Task: estimate the PET-MAD-S 1.6 (machine-learned potential) result for silver replacing calcium in Ca1 O4 Ti2 (#63) (1 in 6).
Answer: substitution energy 4.34 eV

Task: estimate the r²SCAN+SOC result for Pt8 Rh1 (#139).
Answer: density of states within about 0.4 eV of the Fermi level 1.439 states/eV per atom

Q: What does GGA-PBEsol give for Au5 Rh3 Ti1 (#44)?
A: The volume is 15.5 Å³ per atom.

Q: What does PBEsol+DMFT give for a (001) surface slab of Cu2 Pt1 (about 11 Å thick, with Ni for the outermost Cu)?
A: The largest lasting moment of a d shell in the paramagnet is 0.887 μB and the largest instantaneous moment of a d shell is 1.051 μB.

Task: estimate the r2SCAN meta-GGA result for Ga1 In3 S8 Sr2 (#16).
Answer: volume 25.7 Å³ per atom

Q: What does r2SCAN meta-GGA give for a neutral bromine vacancy defect in Be1 Br3 Cs1 (#160) (35-atom cell)?
A: The net spin moment of the cell is 1 μB and the largest spin moment on one atom is 0.070 μB.

Q: What does GGA-PBEsol give for CsRbCa2As2 (P4mm)?
A: The volume is 35.0 Å³ per atom.

Task: estimate the DD-PBE0 result for Cl6 Hg1 Rb1 Tl1 (#149).
Answer: calculated widest gap near the Fermi level 4.715 eV and calculated gap between filled and empty levels 4.715 eV

Task: estimate the r²SCAN+D3(BJ)-ATM result for the (11$\bar{2}$0) surface plane of Ca1 S2 Y1 (#194) (9.7 Å film).
Answer: work function 2.56 eV

Q: What does r2SCAN meta-GGA give for a neutral palladium vacancy defect (6-fold site) in As2 In1 Pd7 Sb2 (#12) (48-atom cell)?
A: The mean outward shift of the defect site's first shell of neighbours is -0.024 Å and the largest shift of a host atom is 0.285 Å.

Q: What does HSE06 hybrid DFT give for the (11$\bar{2}$0) surface plane of Bi1 Ca1 Mg2 P1 (#156) (4.5 Å film)?
A: The electron affinity is 2.92 eV.

Q: What does SCAN+rVV10 give for gallium replacing boron in Au1 B1 Ni3 Y1 (#162) (1 in 6) (remark: doubtful: it includes the strain energy of another functional's geometry)?
A: The substitution energy is 1.58 eV.